{"compound": "strontium gold gallium antimonide Sr2Au3Ga4Sb", "space_group": "P-4m2, #115", "method": "r2SCAN", "density of states at the Fermi level with spin-orbit coupling [per eV per atom]": 0.32}
{"compound": "AgGe2SbTe4", "space_group": "Fmm2", "method": "r²SCAN+rVV10", "density of states at the Fermi level with spin-orbit coupling [per eV per atom]": 0.01}
{"compound": "Ce2Pt4BeSi3", "space_group": "P-4m2", "method": "r2SCAN", "density of states at the Fermi level with spin-orbit coupling [per eV per atom]": 0.74}
{"compound": "Mg2PtAu4", "space_group": "I4/mmm", "method": "r2SCAN", "density of states at the Fermi level with spin-orbit coupling [per eV per atom]": 0.17}
{"compound": "Mg16AuAl12 intermetallic", "space_group": "Cm, #8", "method": "r2SCAN", "density of states at the Fermi level with spin-orbit coupling [per eV per atom]": 0.35}
{"compound": "MgGaBi2 intermetallic", "space_group": "P4/mmm, #123", "method": "r²SCAN+rVV10", "density of states at the Fermi level with spin-orbit coupling [per eV per atom]": 0.56}
{"compound": "MoPt9Zn2 intermetallic", "space_group": "P4/mmm, #123", "method": "r2SCAN", "density of states at the Fermi level with spin-orbit coupling [per eV per atom]": 0.71}
{"compound": "chromium platinum antimonide CrPt6Sb", "space_group": "P4/mmm, #123", "method": "r2SCAN", "density of states at the Fermi level with spin-orbit coupling [per eV per atom]": 0.92}
{"compound": "hP16-tungsten triboride", "space_group": "P63/mmc, #194", "method": "r2SCAN", "density of states at the Fermi level with spin-orbit coupling [per eV per atom]": 0.06, "E_coh (SOC) [eV atom⁻¹]": 6.83}
{"compound": "Mn7AuN2", "space_group": "P4/mmm", "method": "r2SCAN", "density of states at the Fermi level with spin-orbit coupling [per eV per atom]": 0.29}
{"compound": "TaW intermetallic", "space_group": "Cmmm, #65", "method": "r2SCAN", "density of states at the Fermi level with spin-orbit coupling [per eV per atom]": 0.76, "E_coh (SOC) [eV atom⁻¹]": 7.62}
{"compound": "Ag2Sb3S6", "space_group": "C2/m, #12", "method": "r2SCAN", "density of states at the Fermi level with spin-orbit coupling [per eV per atom]": 0.43}
{"compound": "FePd5Au4 intermetallic", "space_group": "P4/mmm, #123", "method": "r2SCAN", "density of states at the Fermi level with spin-orbit coupling [per eV per atom]": 0.52}
{"compound": "nickel iridium telluride Ni5IrTe12", "space_group": "C2/m, #12", "method": "r²SCAN+rVV10", "density of states at the Fermi level with spin-orbit coupling [per eV per atom]": 0.45}
{"compound": "TiCoIrPt intermetallic", "space_group": "Pmmm, #47", "method": "r2SCAN", "density of states at the Fermi level with spin-orbit coupling [per eV per atom]": 0.41, "E_coh (SOC) [eV atom⁻¹]": 5.90}
{"compound": "Hf3Ru5B2", "space_group": "P4/mbm", "method": "r2SCAN", "density of states at the Fermi level with spin-orbit coupling [per eV per atom]": 0.59, "E_coh (SOC) [eV atom⁻¹]": 6.83}
{"compound": "ordered V3W0.5Mo0.5", "space_group": "P4/mmm, #123", "method": "r2SCAN", "density of states at the Fermi level with spin-orbit coupling [per eV per atom]": 1.28}
{"compound": "chromium titanium telluride CrTi3Te8", "space_group": "R-3m, #166", "method": "r²SCAN+rVV10", "density of states at the Fermi level with spin-orbit coupling [per eV per atom]": 0.27}
{"compound": "yttrium bismuth telluride Y5BiTe5", "space_group": "C2/m, #12", "method": "r²SCAN+rVV10", "density of states at the Fermi level with spin-orbit coupling [per eV per atom]": 0.33}
{"compound": "Ca2Pd3Sn5 intermetallic", "space_group": "Cmc21, #36", "method": "r2SCAN", "density of states at the Fermi level with spin-orbit coupling [per eV per atom]": 0.29}
{"compound": "Sc4Au3Ga intermetallic", "space_group": "R-3m, #166", "method": "r2SCAN", "density of states at the Fermi level with spin-orbit coupling [per eV per atom]": 0.59}
{"compound": "Zr3CoBi", "space_group": "P21/m", "method": "r2SCAN", "density of states at the Fermi level with spin-orbit coupling [per eV per atom]": 0.73}
{"compound": "La2Rh4PdSn3", "space_group": "P-4m2", "method": "r2SCAN", "density of states at the Fermi level with spin-orbit coupling [per eV per atom]": 0.52}
{"compound": "Zn3Po2Se", "space_group": "Cc", "method": "r²SCAN+rVV10", "density of states at the Fermi level with spin-orbit coupling [per eV per atom]": 0.004}